Calculated properties

* cubic Zr2C (Fd-3m, #227): LDA (remark: doubtful: it includes the strain energy of another functional's geometry) heat of formation -0.72 eV atom⁻¹